Simulation summary

We ran HSE03 on MgCu₅S₅Se (space group #156) (+1.5% biaxial strain in the (0001) plane) and found that its density of states within about 0.4 eV of the Fermi level is 0.579 states/eV per atom. When MgCdScN (space group #10) is calculated with HISS, the density of states within about 0.4 eV of the Fermi level is 0.265 states/eV per atom. When BaCa3Rh6Cu2 (space group R3m) is calculated with r²SCAN+rVV10, the density of states within about 0.4 eV of the Fermi level is 0.821 states/eV per atom. When Cu3IrGa8 (space group Pm-3m) is calculated with r²SCAN+SOC (remark: doubtful), the density of states within about 0.4 eV of the Fermi level is 0.374 states/eV per atom. When ordered MnAl₂.₅Ga₀.₅ (space group #55) is calculated with DFT (PBEsol) (remark: not the ground state), the density of states within about 0.4 eV of the Fermi level is 0.564 states/eV per atom, the shear modulus (Hill average) is 63.04 GPa, the Young's modulus (Hill average) is 158.2 GPa, the largest spin moment on one atom is 2.214 μB, the Poisson's ratio (Hill average) is 0.255 and the longitudinal speed of sound in a polycrystal is 6.391 km/s. When CsUTiTe₅ (space group #51) is calculated with BEEF-vdW, the density of states within about 0.4 eV of the Fermi level is 0.714 states/eV per atom, the spin polarisation near the Fermi level is 51.76 % and the largest spin moment on one atom is 1.987 μB. When La₄Ni₃O₈ (space group #139) (at 2 GPa) is calculated with DFT (PBEsol), the density of states within about 0.4 eV of the Fermi level is 0.323 states/eV per atom. When Ni₅Cu₃In₄ (space group #156) (at 16 GPa) is calculated with DFT (PBEsol), the density of states within about 0.4 eV of the Fermi level is 0.490 states/eV per atom. When Hf3Co6B3Si2Ge (space group Fmm2) is calculated with DFT (PBEsol), the density of states within about 0.4 eV of the Fermi level is 0.517 states/eV per atom. We ran SCAN on Zr₃PdNi₃As₄ (space group #6) and found that its density of states within about 0.4 eV of the Fermi level is 0.335 states/eV per atom. We ran DFT (PBEsol) on Rh5Fe (space group P4/mmm) and found that its density of states within about 0.4 eV of the Fermi level is 1.338 states/eV per atom, its shear modulus (Hill average) is 155.6 GPa, its Young's modulus (Hill average) is 389.6 GPa, its elastic constant C11 is 498.0 GPa, its elastic constant C12 is 109.2 GPa and its elastic constant C13 is 185.1 GPa. We ran DFT (PBEsol) on Al7N5P2 (space group R3m) and found that its density of states within about 0.4 eV of the Fermi level is 0.123 states/eV per atom.